At the DFT-LDA level, a 4H-ZnSe(10-10) slab in P6<sub>3</sub>mc (d<sub>slab</sub> = 3.4 Å) shows an electron affinity (EA) of 3.90 eV. Experiment gives ZnSe (F-43m) an electron affinity of 4.09 eV (300 K).

At the HSE level, the (001) surface of YInN2 in I41/amd (7.0 Å film) (remark: doubtful: the step to a band edge, which was taken from another method's bands, may not hold here) shows an electron affinity (EA) of 3.66 eV.

At the PBEsol+D3(BJ) level, a 2H-AlP(11-20) slab (d<sub>slab</sub> = 15.5 Å) shows an electron affinity (EA) of 3.89 eV.

According to r2SCAN+rVV10, a SnHfO<sub>4</sub>(010) slab in Cmmm (d<sub>slab</sub> = 10.4 Å) has an electron affinity (EA) of 5.28 eV.